Computed values

With ωB97M-V/C-PCM//B3LYP-D4 with no outer waters and a literature proton hydration energy, we obtain for the aqueous one-electron couple [WO$_{2}$F$_{2}$(OH)(H$_{2}$O)]⁻ + e⁻ ⇌ [WOF$_{2}$(OH)$_{3}$]²⁻ (remark: the same calculation in ωB97M-V/SMD missed its lab check) an E° vs SHE of -1.16 V.

Calculations on the 0/−1 couple [WOF$_{2}$(OH)(H$_{2}$O)$_{2}$]/[WF$_{2}$(OH)$_{3}$(H$_{2}$O)]⁻ in water with ωB97M-V/SMD//B3LYP-D4 with 12 explicit outer waters (remark: the method's mean absolute error on like measurements is 0.19 V) yield an E° vs SHE of -1.06 V.

Calculations on the [TiF$_{2}$(OH)$_{2}$(H$_{2}$O)$_{2}$]/[TiF$_{2}$(OH)$_{2}$(H$_{2}$O)$_{2}$]⁻ redox pair in water with LC-ωPBE-D3(BJ)/SMD//B3LYP-D4 with no outer waters and a literature proton hydration energy (remark: the same calculation in ωB97M-V/SMD missed its lab check; the method's mean absolute error on like measurements is 0.44 V) yield an E° vs SHE of -0.82 V.

Calculations on the aqueous one-electron couple [WO$_{2}$F(OH)$_{2}$(H$_{2}$O)]⁻ + e⁻ ⇌ [WOF(OH)$_{4}$]²⁻ with PBE0-D3(BJ)/SMD//B3LYP-D4 with 12 explicit outer waters (remark: the method's mean absolute error on like measurements is 0.19 V) yield an E° vs SHE of -1.08 V.

Calculations on [TiCl(OH)(H$_{2}$O)$_{4}$]²⁺(aq) + e⁻ ⇌ [TiCl(OH)(H$_{2}$O)$_{4}$]⁺(aq) with LC-ωPBE-D3(BJ)/SMD//B3LYP-D4 with no outer waters and a literature proton hydration energy (remark: the same calculation in ωB97M-V/SMD missed its lab check; the method's mean absolute error on like measurements is 0.44 V) yield an E° vs SHE of 0.99 V.

With ωB97M-V/C-PCM//B3LYP-D4 with no outer waters and a literature proton hydration energy, we obtain for [Cu(C$_{4}$H$_{4}$O$_{5}$)(H$_{2}$O)$_{5}$](aq) + e⁻ ⇌ [Cu(C$_{4}$H$_{4}$O$_{5}$)(H$_{2}$O)$_{3}$]⁻(aq) + 2 H$_{2}$O (ligand, in any protonation state: L-malate) (remark: the same calculation in ωB97M-V/SMD missed its lab check) an E° vs SHE of 0.25 V.

With ωB97M-V/SMD//B3LYP-D4 with 12 explicit outer waters, we obtain for the aqueous half-reaction [VOCl2(OH)(H2O)]⁻ + H2O + H⁺ + e⁻ ⇌ [VCl2(OH)2(H2O)2]⁻ (remark: the method's mean absolute error on like measurements is 0.19 V) an E° vs SHE of 0.67 V.

With r2SCAN-D4/SMD//B3LYP-D4 with 12 explicit outer waters, we obtain for aqueous [Fe(C$_{3}$H$_{4}$N$_{2}$)(H$_{2}$O)$_{5}$]³⁺ + e⁻ → [Fe(C$_{3}$H$_{4}$N$_{2}$)(H$_{2}$O)$_{5}$]²⁺ (ligand, in any protonation state: pyrazole) (remark: the method's mean absolute error on like measurements is 0.30 V) an E° vs SHE of 0.43 V.

Calculations on the aqueous one-electron couple [TiOCl$_{3}$(H$_{2}$O)$_{2}$]⁻ + e⁻ ⇌ [TiCl$_{3}$(OH)$_{2}$(H$_{2}$O)]²⁻ with r2SCAN-D4/SMD//B3LYP-D4 with no outer waters and a literature proton hydration energy (remark: the same calculation in ωB97M-V/SMD missed its lab check; the method's mean absolute error on like measurements is 0.26 V) yield an E° vs SHE of -1.18 V.

Calculations on the reduction of [TiOCl$_{4}$(H$_{2}$O)]²⁻ by e⁻ and H⁺ to [TiCl$_{4}$(OH)(H$_{2}$O)]²⁻ in water with r2SCAN-D4/SMD//B3LYP-D4 with 12 explicit outer waters (remark: the method's mean absolute error on like measurements is 0.30 V) yield an E° vs SHE of -0.36 V.

With r2SCAN-D4/SMD//B3LYP-D4 with no outer waters and a literature proton hydration energy, we obtain for the aqueous half-reaction [VOF(OH)2] + H2O + e⁻ ⇌ [VOF(OH)2(H2O)]⁻ (remark: the same calculation in ωB97M-V/SMD missed its lab check; the method's mean absolute error on like measurements is 0.26 V) an E° vs SHE of -0.21 V.

Calculations on the aqueous half-reaction [VO2F2]⁻ + H2O + e⁻ ⇌ [VOF2(OH)2]²⁻ with ωB97M-V/SMD//B3LYP-D4 with no outer waters and a literature proton hydration energy (remark: this method missed its lab check; the method's mean absolute error on like measurements is 0.49 V) yield an E° vs SHE of 0.02 V.

With ωB97M-V/C-PCM//B3LYP-D4 with no outer waters and a literature proton hydration energy, we obtain for the aqueous half-reaction [WO3F(OH)]²⁻ + H2O + e⁻ ⇌ [WO2F(OH)3]³⁻ (remark: the same calculation in ωB97M-V/SMD missed its lab check) an E° vs SHE of -2.64 V.